According to ωB97M-V//r²SCAN+rVV10, the ligand transfer F* + HI → I* + HF, which hands I to a top Si atom (originally bonded to 3 O and 1 F) on F-covered amorphous SiO2 (4.1 F atoms/nm²) (A = 1.45 nm² per surface cell) (remark: r2SCAN+rVV10 missed its lab check on barriers; one patch of a glass that a learned potential made; the surface is metastable, as it has a lower form) has an E_a from the adsorbed state of 2.11 eV, a transition state energy with respect to the separated reactants of 1.78 eV, a reverse barrier height referenced to the adsorbed products of 1.19 eV and an overall barrier including desorption (largest rise from any state to a later one) of 2.11 eV. At the r²SCAN+rVV10 level, the etch step (*N)2(*NH)Si(NH2) + HF(g) → (*N)2SiF(NH2)···*NH2 (HF adding across the Si-N back bond (to *NH), with a neighbouring group of the surface as the proton's relay) on NH2/NH-terminated a-Si3N4 (4.3 NH2 nm⁻², 4.3 NH nm⁻²) (at the Si initially bonded to N at 1.71, 1.71, 1.81 and 1.85 Å, 1.16 nm² cell) (remark: this method missed its lab check on barriers; a higher saddle may lie on the way; its edge-sharing tetrahedra may be unusually reactive; one patch of a glass that a learned potential made; one site of one small amorphous model; the saddle covers only a later part of the step; the surface is metastable, as it has a lower form) shows an E_a (from the adsorbed state) of 1.55 eV. According to rev-vdW-DF2//r²SCAN+rVV10, the etch step (*Ge)2(*GeH)GeBr + H2O(g) → (*Ge)2GeBr(OH) + *GeH2 (H2O breaking the Ge-Ge dimer bond) on Ge(100)-(2×1), with one H on each dimer atom (1.28 nm² cell) (remark: r2SCAN+rVV10 missed its lab check on barriers) has an E_a (from the adsorbed state) of 1.22 eV, a TS energy relative to isolated reactants of 0.94 eV, an activation energy of the reverse reaction of 0.89 eV and an overall activation energy (maximum energy increase from any state to any subsequent state) of 1.22 eV. According to rev-vdW-DF2//r²SCAN+rVV10, the reaction O-H* + CoCp(CO)2 → O-Co(CO)2* + CpH (first ligand exchange) on hydroxylated monoclinic HfO2(-111) with 2.3 terminal and 2.3 bridging OH/nm² (lateral cell area of 1.31 nm²) (remark: r2SCAN+rVV10 missed its lab check on barriers; a spin crossing wasn't calculated; its electronic state is in doubt; the barrier may be largely the molecule's release from another site) has an E_a from the adsorbed state of 1.64 eV, an E_TS relative to separated reactants of 0.87 eV and a reverse barrier (largest rise from a minimum to a saddle) of 0.68 eV. According to r²SCAN+rVV10, the etch step Cl2(g) → Cl (on a further Si) + Cl (on a further Si), with the surface's Si-Si and Si-Si parted, and Si-H formed (the first reaction of Cl2 near the Ge-Si back bond of (*Si)GeCl3) on Si(111) with a full layer of H, one on each top Si atom (A = 1.15 nm² per surface cell) (remark: this method missed its lab check on barriers; another bond may react more easily) has an E_a from the adsorbed state of 0.65 eV, a transition state energy with respect to the separated reactants of 0.38 eV, an E_a,rev of 1.21 eV and an overall energy barrier (largest energy rise from any state to any later state) of 0.65 eV. According to RPBE//r²SCAN+rVV10, the reaction N2H4(g) + Cl* → N2H3* + HCl(g) (exchange with a surface group; the molecule's H atom bonds to the surface group's Cl atom, and the rest of the molecule stays on the surface) at a surface Ga atom on GaN(0001) with H background coverage around the reaction site (H adatoms at 0.75 per surface atom, one of them on an adjacent Ga, 1.05 nm² cell) (remark: not checked against measurements; the barrier may be largely the molecule's release from another site; the products lie above the transition state; the saddle covers only part of the step) has an E_a from the adsorbed state of 0.35 eV, an E_TS relative to separated reactants of -0.82 eV and an overall energy barrier including desorption (largest rise from any state to a later one) of 1.59 eV. At the HSE06-D3(BJ)//r²SCAN+rVV10 with a ωB97M-V cluster correction level, the etch step (*Ge)2(*GeH)SiF + HF(g) + H2O(g) → (*Ge)(*GeH)SiF2 + *GeH + H2O(g) (HF breaking the Si-Ge back bond, with H2O as the proton's relay) on (2×1)-reconstructed Si0.5Ge0.5(100) surface with each dimer atom terminated by one hydrogen atom (cleavage of the 2.39 Å bond of the Si initially coordinated by F at 1.61 Å and Ge at 2.38, 2.39 and 2.45 Å, cell area 1.22 nm²) (remark: r2SCAN+rVV10 missed its lab check on barriers; a higher saddle may lie on the way; one random arrangement of the alloy; the saddle covers only a later part of the step) shows an E_a (from the adsorbed state) of 1.14 eV and a TS energy relative to isolated reactants of 0.33 eV.